Simulation summary

We ran r2SCAN with HSE06 band edges on Pb_Zn in rhombohedral IGZO (space group R3m, #160) (Δμ_i = 0 for all elements, relative to the elemental phases) (remark: not checked against measurements) and found that its formation energy with Fermi level in mid gap is 1.24 eV and its most stable charge with Fermi level in mid gap is 2 e.